DFT results

When orthorhombic NbAu5 in Cmmm is calculated with HSE03 (remark: doubtful: the average over energy may be far from the value at the Fermi level itself, and can even change the other way), the D(E) averaged from about 0.2 eV below to about 0.2 eV above EF is 0.679 states/eV per atom.